{"formula": "In vacancy near the Al2O3/cation-terminated In0.5Ga0.5As(001) interface", "case": "0.3 Å into the In0.5Ga0.5As from interface 2, the lower cation-terminated (001) face of In0.5Ga0.5As against Al2O3, at a site bonded to 2 As + 3 O, Fermi level at the VBM of In0.5Ga0.5As, against tetragonal In", "xc": "r2SCAN meta-GGA", "remark": "one site in one model; the defect moves or rebonds away from this site; includes a wider rearrangement of the stack; not converged with the cell's size; not checked against measurements", "ΔE_f, charge state +1 [eV]": 2.72}